First-principles data

HSE06 on r2SCAN+rVV10 geometries run on silicon-doped Hf₀.₅Zr₀.₅O₂, antipolar orthorhombic phase (Pbca), dopant concentration 6.25% of cation sites, ε_xx = ε_yy = 0% referred to the polar phase's (111) plane, this phase's own lowest-energy orientation, one SQS realization, Hf₁₅Zr₁₅Si₂O₆₄ (remark: not checked against measurements) finished: total energy difference with respect to the Pca2_1 ferroelectric film = 32.6 meV per formula unit
HSE06 on r2SCAN+rVV10 geometries run on tetragonal (P42/nmc) HfO2 with Ca on 3.12% of the cation sites and compensating vacancies on 1.56% of the O sites, clamped to the polar phase's (111) plane at +1% biaxial strain, in its own lowest orientation, one quasi-random Hf31CaO63 cell (remark: the same calculation in r2SCAN+rVV10 missed its lab check; the tetragonal cell is distorted, and is tetragonal only on average) finished: total energy difference with respect to the Pca2_1 ferroelectric film = 45.7 meV per formula unit
r2SCAN+rVV10 run on polar orthorhombic (Pca21) ZrO2 with Sc on 6.25% of the cation sites and compensating vacancies on 1.56% of the O sites, clamped to the polar phase's (001) plane at +1% biaxial strain, in its own lowest orientation, one quasi-random Zr30Sc2O63 cell (remark: not checked against measurements) finished: total energy difference with respect to the Pca2_1 ferroelectric film = -5.3 meV per formula unit
r²SCAN run on polar Pca2₁ phase of ZrO₂ with 6.25 cat.% Y and compensating vacancies on 1.56% of O sites, ε_xx = ε_yy = 0% referred to the polar phase's (001) plane, this phase's own lowest-energy orientation, one SQS realization, Zr₃₀Y₂O₆₃ (remark: not checked against measurements) finished: total energy difference with respect to the Pca2_1 ferroelectric film = 0.0 meV per formula unit
GGA-PBEsol run on antipolar o-ZrO₂ (Pbca) with 6.25% Gd cation substitution compensated by 1.56% vacancies on the O sublattice, ε_xx = ε_yy = 0% referred to the polar phase's (001) plane, this phase's own lowest-energy orientation, one SQS realization, Zr₃₀Gd₂O₆₃ (remark: not checked against measurements) finished: total energy difference with respect to the Pca2_1 ferroelectric film = -4.0 meV per formula unit
GGA-PBEsol run on orthorhombic Pca2₁ ZrO₂, on a (111) polar-phase template at +3% epitaxial strain, each phase in its own minimum-energy orientation (remark: not checked against measurements) finished: total energy difference with respect to the Pca2_1 ferroelectric film = 0.0 meV per formula unit
r²SCAN run on Ca-doped monoclinic ZrO₂ (P21/c) with Ca on 3.12% of cation sites and charge-compensating vacancies on 1.56% of O sites, ε_xx = ε_yy = 0% referred to the polar phase's (001) plane, this phase's own lowest-energy orientation, one SQS realization, Zr₃₁CaO₆₃ (remark: not checked against measurements) finished: total energy difference with respect to the Pca2_1 ferroelectric film = -37.5 meV per formula unit
GGA-PBEsol run on centrosymmetric orthorhombic (Pbcn) HfO₂ with Ce dopants on 6.25% of the metal sites, ε_xx = ε_yy = 0% referred to the polar phase's (001) plane, this phase's own lowest-energy orientation, one SQS realization, Hf₃₀Ce₂O₆₄ (remark: not checked against measurements) finished: total energy difference with respect to the Pca2_1 ferroelectric film = 77.2 meV per formula unit
r2SCAN+rVV10 run on Sr-doped, O-deficient tetragonal ZrO₂ (P42/nmc) with Sr on 3.12% of cation sites and compensating vacancies on 1.56% of O sites, ε_xx = ε_yy = +1% referred to the polar phase's (111) plane, this phase's own lowest-energy orientation, one SQS realization, Zr₃₁SrO₆₃ (remark: this method missed its lab check) finished: total energy difference with respect to the Pca2_1 ferroelectric film = 18.3 meV per formula unit
HSE06 on r2SCAN+rVV10 geometries run on antipolar orthorhombic (Pbca) HfO2, clamped to the polar phase's (001) plane at -3% biaxial strain, in its own lowest orientation (remark: not checked against measurements) finished: total energy difference with respect to the Pca2_1 ferroelectric film = -103.6 meV per formula unit
LDA run on tetragonal (P42/nmc) HfO2 with Ti on 6.25% of the cation sites, clamped to the polar phase's (111) plane at +1% biaxial strain, in its own lowest orientation, one quasi-random Hf30Ti2O64 cell (remark: the same calculation in r2SCAN+rVV10 missed its lab check; the tetragonal cell is distorted, and is tetragonal only on average) finished: total energy difference with respect to the Pca2_1 ferroelectric film = 51.7 meV per formula unit
LDA run on monoclinic ZrO₂, space group P21/c, with Y on 6.25% and Ta on 6.25% of cation sites, ε_xx = ε_yy = +2% referred to the polar phase's (001) plane, this phase's own lowest-energy orientation, one SQS realization, Zr₂₈Y₂Ta₂O₆₄ (remark: not checked against measurements) finished: total energy difference with respect to the Pca2_1 ferroelectric film = -65.5 meV per formula unit
LDA run on antipolar orthorhombic (Pbca) HfO2 with Al on 6.25% of the cation sites and compensating vacancies on 1.56% of the O sites, clamped to the polar phase's (111) plane at -1% biaxial strain, in its own lowest orientation, one quasi-random Hf30Al2O63 cell (remark: not checked against measurements) finished: total energy difference with respect to the Pca2_1 ferroelectric film = -5.6 meV per formula unit
LDA run on Al-doped, O-deficient tetragonal ZrO₂ (P42/nmc) with Al on 6.25% of cation sites and compensating vacancies on 1.56% of O sites, ε_xx = ε_yy = +1% referred to the polar phase's (111) plane, this phase's own lowest-energy orientation, one SQS realization, Zr₃₀Al₂O₆₃ (remark: the same calculation in r2SCAN+rVV10 missed its lab check) finished: total energy difference with respect to the Pca2_1 ferroelectric film = -3.9 meV per formula unit
GGA-PBEsol run on polar orthorhombic (Pca21) Hf0.5Zr0.5O2 with Ti on 6.25% of the cation sites, clamped to the polar phase's (111) plane at -2% biaxial strain, in its own lowest orientation, one quasi-random Hf15Zr15Ti2O64 cell (remark: not checked against measurements) finished: total energy difference with respect to the Pca2_1 ferroelectric film = -0.4 meV per formula unit
LDA run on polar orthorhombic (Pca21) Hf0.5Zr0.5O2 with Ce on 6.25% of the cation sites, clamped to the polar phase's (001) plane at 0% biaxial strain, in its own lowest orientation, one quasi-random Hf15Zr15Ce2O64 cell (remark: not checked against measurements) finished: total energy difference with respect to the Pca2_1 ferroelectric film = 0.0 meV per formula unit
r2SCAN+rVV10 run on Y-doped monoclinic Hf₀.₅Zr₀.₅O₂ (P21/c) with Y on 6.25% of cation sites and charge-compensating vacancies on 1.56% of O sites, ε_xx = ε_yy = +1% referred to the polar phase's (001) plane, this phase's own lowest-energy orientation, one SQS realization, Hf₁₅Zr₁₅Y₂O₆₃ (remark: not checked against measurements) finished: total energy difference with respect to the Pca2_1 ferroelectric film = -25.6 meV per formula unit
LDA run on La-doped monoclinic Hf₀.₅Zr₀.₅O₂ (P21/c) with La on 6.25% of cation sites and charge-compensating vacancies on 1.56% of O sites, ε_xx = ε_yy = +3% referred to the polar phase's (001) plane, this phase's own lowest-energy orientation, one SQS realization, Hf₁₅Zr₁₅La₂O₆₃ (remark: not checked against measurements) finished: total energy difference with respect to the Pca2_1 ferroelectric film = -76.8 meV per formula unit
GGA-PBEsol run on P21/c monoclinic phase of ZrO₂ with Ti dopants occupying 6.25% of cation sites, ε_xx = ε_yy = +2% referred to the polar phase's (111) plane, this phase's own lowest-energy orientation, one SQS realization, Zr₃₀Ti₂O₆₄ (remark: not checked against measurements) finished: total energy difference with respect to the Pca2_1 ferroelectric film = -18.5 meV per formula unit
GGA-PBEsol run on Ca-doped, O-deficient tetragonal Hf₀.₅Zr₀.₅O₂ (P42/nmc) with Ca on 3.12% of cation sites and compensating vacancies on 1.56% of O sites, ε_xx = ε_yy = -1% referred to the polar phase's (111) plane, this phase's own lowest-energy orientation, one SQS realization, Zr₁₆Hf₁₅CaO₆₃ (remark: the same calculation in r2SCAN+rVV10 missed its lab check; the tetragonal cell is distorted, and is tetragonal only on average) finished: total energy difference with respect to the Pca2_1 ferroelectric film = 26.1 meV per formula unit
LDA run on P21/c monoclinic phase of ZrO₂ with Ge dopants occupying 6.25% of cation sites, ε_xx = ε_yy = +2% referred to the polar phase's (111) plane, this phase's own lowest-energy orientation, one SQS realization, Zr₃₀Ge₂O₆₄ (remark: not checked against measurements; the polar phase is strongly distorted) finished: total energy difference with respect to the Pca2_1 ferroelectric film = 0.1 meV per formula unit
r²SCAN run on polar Pca2₁ phase of Hf₀.₅Zr₀.₅O₂ with 6.25 cat.% Gd and compensating vacancies on 1.56% of O sites, ε_xx = ε_yy = -2% referred to the polar phase's (001) plane, this phase's own lowest-energy orientation, one SQS realization, Hf₁₅Zr₁₅Gd₂O₆₃ (remark: not checked against measurements) finished: total energy difference with respect to the Pca2_1 ferroelectric film = -22.9 meV per formula unit
r2SCAN+rVV10 run on polar orthorhombic (Pca21) ZrO2 with Ce on 6.25% of the cation sites, clamped to the polar phase's (001) plane at +1% biaxial strain, in its own lowest orientation, one quasi-random Zr30Ce2O64 cell (remark: not checked against measurements) finished: total energy difference with respect to the Pca2_1 ferroelectric film = -4.3 meV per formula unit
GGA-PBEsol run on antipolar o-Hf₀.₅Zr₀.₅O₂ (Pbca) with 3.12% Mg cation substitution compensated by 1.56% vacancies on the O sublattice, ε_xx = ε_yy = +1% referred to the polar phase's (111) plane, this phase's own lowest-energy orientation, one SQS realization, Zr₁₆Hf₁₅MgO₆₃ (remark: not checked against measurements) finished: total energy difference with respect to the Pca2_1 ferroelectric film = -5.3 meV per formula unit
r²SCAN run on Mg-doped monoclinic ZrO₂ (P21/c) with Mg on 3.12% of cation sites and charge-compensating vacancies on 1.56% of O sites, ε_xx = ε_yy = -2% referred to the polar phase's (001) plane, this phase's own lowest-energy orientation, one SQS realization, Zr₃₁MgO₆₃ (remark: not checked against measurements) finished: total energy difference with respect to the Pca2_1 ferroelectric film = -37.8 meV per formula unit
GGA-PBEsol run on Ba-doped monoclinic HfO₂ (P21/c) with Ba on 3.12% of cation sites and charge-compensating vacancies on 1.56% of O sites, ε_xx = ε_yy = +3% referred to the polar phase's (001) plane, this phase's own lowest-energy orientation, one SQS realization, Hf₃₁BaO₆₃ (remark: not checked against measurements) finished: total energy difference with respect to the Pca2_1 ferroelectric film = -102.6 meV per formula unit
r2SCAN+rVV10 run on antipolar o-Hf₀.₅Zr₀.₅O₂ (Pbca) with 6.25% Sc cation substitution compensated by 1.56% vacancies on the O sublattice, ε_xx = ε_yy = +2% referred to the polar phase's (001) plane, this phase's own lowest-energy orientation, one SQS realization, Hf₁₅Zr₁₅Sc₂O₆₃ (remark: not checked against measurements) finished: total energy difference with respect to the Pca2_1 ferroelectric film = -23.9 meV per formula unit
r2SCAN+rVV10 run on antipolar orthorhombic Pbca ZrO₂ with cation fractions of 6.25% yttrium and 6.25% niobium, ε_xx = ε_yy = 0% referred to the polar phase's (001) plane, this phase's own lowest-energy orientation, one SQS realization, Zr₂₈Y₂Nb₂O₆₄ (remark: not checked against measurements) finished: total energy difference with respect to the Pca2_1 ferroelectric film = -12.0 meV per formula unit
GGA-PBEsol run on substoichiometric polar Pca2_1 HfO₂ with uncompensated oxygen vacancies occupying 1.56% of the O sublattice, pseudomorphic to the polar phase's (001) plane biaxially strained by +2%, adopting its own minimum-energy orientation, Hf₃₂O₆₃ cell (remark: not checked against measurements) finished: total energy difference with respect to the Pca2_1 ferroelectric film = -9.7 meV per formula unit
r²SCAN run on polar Pca2₁ phase of ZrO₂ with 3.12 cat.% Ba and compensating vacancies on 1.56% of O sites, ε_xx = ε_yy = -3% referred to the polar phase's (111) plane, this phase's own lowest-energy orientation, one SQS realization, Zr₃₁BaO₆₃ (remark: not checked against measurements) finished: total energy difference with respect to the Pca2_1 ferroelectric film = 0.0 meV per formula unit
GGA-PBEsol run on orthorhombic Pca2₁ Hf₀.₅Zr₀.₅O₂, ε_xx = ε_yy = +3% referred to the polar phase's (111) plane, this phase's own lowest-energy orientation, one SQS realization, Hf₁₆Zr₁₆O₆₄ (remark: not checked against measurements) finished: total energy difference with respect to the Pca2_1 ferroelectric film = 0.0 meV per formula unit
r2SCAN+rVV10 run on antipolar orthorhombic (Pbca) HfO2 with Si on 6.25% of the cation sites, clamped to the polar phase's (001) plane at 0% biaxial strain, in its own lowest orientation, one quasi-random Hf30Si2O64 cell (remark: not checked against measurements) finished: total energy difference with respect to the Pca2_1 ferroelectric film = 26.5 meV per formula unit